Calculated properties

| formula | space group | case | functional | density of states within about 0.2 eV of the Fermi level [states/eV per atom] |
|---|---|---|---|---|
| orthorhombic Pd2Ni3GeSi3 | #38 | (010) facet, 16.1-Å-thick slab | PBEsol | 0.490 |